{"formula": "Na3As-type Na₃Sb", "xc": "r2SCAN + spin-orbit coupling", "remark": "The undoped crystal's own electrons and holes change the coefficient by 10 μV/K or more up to 10¹⁸ per cm³ at 900 K, and the second set's often at heavier doping and lower temperature too. Those values hang on the gap, and on giving electrons and holes the same relaxation time. r2SCAN usually makes a gap too narrow. HSE06 gives these bands a gap of 0.85 eV", "undoped Seebeck coefficient α at 600 K (scattering rate ∝ DOS) [μV K⁻¹]": -708, "undoped Seebeck coefficient α at 900 K (scattering rate ∝ DOS) [μV K⁻¹]": -462}
{"formula": "C2H3KS3", "sg": "P21/c", "xc": "r2SCAN+rVV10", "upper limit of the phonon spectrum [1/cm]": 3121, "average phonon frequency [1/cm]": 775, "Debye temperature from the mean phonon frequency [K]": 1487, "maximum phonon gap [1/cm]": 1558, "zero-point energy (ZPE) [meV atom⁻¹]": 144.1, "isochoric specific heat capacity (298 K) [J/g·K]": 0.819}
{"formula": "YAl₇N₈", "sg": "#8", "case": "conduction-band electrons", "xc": "r2SCAN + spin-orbit coupling", "Seebeck coefficient (1e+18 cm⁻³ doping, 900 K) [μV K⁻¹]": -483, "Seebeck coefficient (1e+19 cm⁻³ doping, 900 K) [μV K⁻¹]": -288, "Seebeck coefficient (1e+20 cm⁻³ doping, 900 K) [μV K⁻¹]": -117}
{"formula": "Na2CrTi2Se6", "sg": "P-1", "xc": "DFT (r2SCAN)", "lattice vibrational free energy at 50 K [meV atom⁻¹]": 29, "lattice vibrational free energy at 100 K [meV atom⁻¹]": 25, "lattice vibrational free energy at 200 K [meV atom⁻¹]": 5, "lattice vibrational free energy at 298 K [meV atom⁻¹]": -26, "lattice vibrational free energy at 600 K [meV atom⁻¹]": -163, "lattice vibrational free energy at 1000 K [meV atom⁻¹]": -405}
{"formula": "BaDyCuTe₃", "sg": "#63", "xc": "r2SCAN+rVV10", "rms displacement u_rms of Ba along [100] at T = 298 K [Å]": 0.096, "root mean square displacement (RMSD) of Ba along the crystallographic b axis at 298 K [Å]": 0.120, "rms vibrational amplitude of barium in the c direction at 298 K [Å]": 0.141, "rms displacement u_rms of Dy along [100] at T = 298 K [Å]": 0.099, "root mean square displacement (RMSD) of Dy along the crystallographic b axis at 298 K [Å]": 0.108, "rms vibrational amplitude of dysprosium in the c direction at 298 K [Å]": 0.102}
{"formula": "Be₂SiO₄", "sg": "#148", "case": "conduction-band electrons", "xc": "HSE06 + spin-orbit coupling", "Seebeck coefficient (1e+18 cm⁻³ doping, 600 K) [μV K⁻¹]": -495, "Seebeck coefficient (1e+19 cm⁻³ doping, 600 K) [μV K⁻¹]": -300, "Seebeck coefficient (1e+20 cm⁻³ doping, 600 K) [μV K⁻¹]": -125}
{"formula": "GaSiTe", "sg": "R-3m", "case": "holes", "xc": "HSE06 + spin-orbit coupling", "peak relaxation-time-normalized power factor at 300 K [×10¹⁰ W/(m K² s)]": 3.1, "peak relaxation-time-normalized power factor at 600 K [×10¹⁰ W/(m K² s)]": 8.5, "peak relaxation-time-normalized power factor at 900 K [×10¹⁰ W/(m K² s)]": 15}
{"formula": "GaVO₄", "sg": "#63", "case": "positive charge carriers (holes)", "xc": "HSE06 + spin-orbit coupling", "peak relaxation-time-normalized power factor at 300 K [×10¹⁰ W/(m K² s)]": 7.3, "peak relaxation-time-normalized power factor at 600 K [×10¹⁰ W/(m K² s)]": 23, "peak relaxation-time-normalized power factor at 900 K [×10¹⁰ W/(m K² s)]": 35}